Calculations on C15 NbCr2 [Fd-3m] with DFT-HSE06 yield a net magnetization of 0.07 μB per atom.
With vdW-DF-cx, we obtain for RbCoF3 [Pm-3m] (remark: in its own antiferromagnetic order) a net magnetization of 0.00 μB per atom.
Calculations on K2EuSiSe5 [#14] with r²SCAN+rVV10 yield a net magnetization of 0.78 μB per atom.
Experimentally, NiFe2O4 (inverse spinel, Fd-3m) has a saturation moment per atom of 0.343 μB (0 K). With HSEsol, we obtain for inverse spinel nickel ferrite [#74] a net magnetization of 0.29 μB per atom.
With DFT-PBE, we obtain for Sr2(VO)3(SeO3)5 [#62] (remark: in its own antiferromagnetic order) a net magnetization of 0.00 μB per atom.
With r²SCAN+D3, we obtain for BaMn2P2 [#139] (remark: in its own antiferromagnetic order) a net magnetization of 0.00 μB per atom.
Calculations on Cr3B4 [#71] with PBE+D3 yield a net magnetization of 0.00 μB per atom.
With BLYP, we obtain for filled skutterudite PrRu4P12 (remark: 4f moments left out) a net magnetization of 0.00 μB per atom.
With BLYP, we obtain for B2 LuIr a net magnetization of 0.00 μB per atom.
With vdW-DF-cx, we obtain for hexagonal Mn5Si3 [P63/mcm] a net magnetization of 0.15 μB per atom.
As measured, FeNi3 (Pm-3m) has a saturation moment per atom of 1.2 μB (Cu3Au type, ordered, approximate). Calculations on L12 FeNi3 [#221] with DFT (LDA) yield a net magnetization of 1.15 μB per atom.
With B3LYP, we obtain for Mo5Ge3 [P63/mcm] (remark: in its own antiferromagnetic order) a net magnetization of 0.00 μB per atom.
Calculations on molybdenum oxydichloride (MoOCl2) [#12] with PBE0 (remark: in its own antiferromagnetic order) yield a net magnetization of 0.00 μB per atom.
With PBE+D3, we obtain for monoclinic TaNi3 a net magnetization of 0.00 μB per atom.
With r²SCAN+D3, we obtain for FeTe2O5Br [#14] (remark: in its own antiferromagnetic order) a net magnetization of 0.00 μB per atom.
Calculations on titanium(III) oxychloride (TiOCl) [#59] with DFT-PBE yield a net magnetization of 0.00 μB per atom.